At the DFT (LDA) level, Na<sub>2</sub>VS<sub>2</sub>F (#12) shows a density of states within about 0.4 eV of the Fermi energy of 0.465 states/eV per atom and a largest local magnetic moment (spin contribution) of 1.038 μB.
According to DFT-r2SCAN, Zr4NiGa (P4/mcc) (at 9 GPa) has a mean atomic volume of 18 Å3/atom.